Q: What does HISS give for interstitial N in wurtzite GaN [P63mc] (net spin 1 μB at charge +2 and 2 μB at charge +1) (remark: from an extrapolated curve; such barriers missed their lab check, and real ones can be far lower)?
A: The classical capture barrier from the configuration-coordinate curves (electron capture at charge +2) is 0.92 eV.

Task: estimate the r²SCAN result for a N substitutional on O in monoclinic HfO2 [P21/c, no. 14] (O site type: 3 × Hf at mean 2.08 Å, spin polarization 0 μB at q = +1 and 1 μB at q = 0) (remark: one charge is never the lowest (negative U); a lower electronic state was found; one vibration describes it poorly; from an extrapolated curve; such barriers missed their lab check, and real ones can be far lower).
Answer: classical capture barrier from the configuration-coordinate curves (electron capture at charge +1) 0.01 eV

Q: What does HISS give for the H-Be pair (H_i–Be_Si) in 4H-SiC (Si site with quasi-cubic stacking, spin magnetic moments of 1 μB in the 0 charge state and 0 μB in the -1 charge state, with the -1 state in a metastable atomic configuration) (remark: such barriers missed their lab check, and real ones can be far lower)?
A: The classical capture barrier from the configuration-coordinate curves (electron capture at charge 0) is 1.86 eV.

Q: What does DD-r²SCAN give for Zn on Si's site in diamond cubic Si [Fd-3m] (net spin 1 μB at charge -1 and 0 μB at charge -2) (remark: the carrier changes its orbital on the way; this level is far from its measurements; such barriers missed their lab check, and real ones can be far lower)?
A: The classical capture barrier from the configuration-coordinate curves (electron capture at charge -1) is 0.19 eV, the Marcus capture barrier (electron capture at charge -1) is 0.31 eV and the Marcus capture barrier (hole capture at charge -2) is 0.52 eV.

Q: What does HSE06 give for a S substitutional on N in β-Si3N4 [P63/m, no. 176] (3-fold Si-coordinated N site, mean distance 1.74 Å, total magnetic moment 1 μB for q = -2 and 0 μB for q = -3, metastable configuration for q = -3) (remark: it has rearranged away from the named sites; one charge is never the lowest (negative U); such barriers missed their lab check, and real ones can be far lower)?
A: The classical capture barrier from the configuration-coordinate curves (electron capture at charge -2) is 0.02 eV and the Marcus capture barrier (electron capture at charge -2) is 0.01 eV.

Task: estimate the HISS result for an O self-interstitial in quartz (SiO2) [P3221, no. 154] (total magnetic moment 0 μB for q = 0 and 1 μB for q = -1) (remark: a lower electronic state was found; one vibration describes it poorly; from an extrapolated curve; such barriers missed their lab check, and real ones can be far lower).
Answer: classical capture barrier from the configuration-coordinate curves (electron capture at charge 0) 0.29 eV, Marcus capture barrier (electron capture at charge 0) 0.09 eV and Marcus capture barrier (hole capture at charge -1) 0.01 eV

Q: What does HSE06 give for a P substitutional on O in ZnGaInO4 [P2/m, no. 10] (ordered cation arrangement, O site bonded to 3 In and 1 Zn at 2.12 Å on average, net magnetization 1 μB (q = +4), 0 μB (q = +3)) (remark: it has rearranged away from the named sites; one charge is never the lowest (negative U); an unsure charge correction; one vibration describes it poorly; from an extrapolated curve; such barriers missed their lab check, and real ones can be far lower)?
A: The classical capture barrier from the configuration-coordinate curves (electron capture at charge +4) is 0.01 eV, the Marcus capture barrier (electron capture at charge +4) is 0.00 eV and the Marcus capture barrier (hole capture at charge +3) is 0.12 eV.